amorphous InGaZnO4 of low density (4.75 g/cm³), O atom (neighbours Ga at 1.84 Å (which has 3 O), Zn at 1.87 Å (4 O), Zn at 1.92 Å (4 O); 2.97 Å from the defect) at an O vacancy holding one H (charge -1; as H on metal; the missing O was bonded to 1 Ga and 3 Zn; nearest metals Ga at 1.7 Å, Zn at 1.8 Å, Zn at 2.1 Å, Ga at 3.7 Å and In at 3.7 Å) / LAK on r²SCAN geometries (remark: such values missed their lab check; a learned potential made the glass; it may ionize in a larger cell; metals trap two of the electrons, and in HSE06 such forms are almost never as stable as charge +1) / oxygen-17 quadrupolar coupling C_Q 4.56 MHz / ηQ 0.38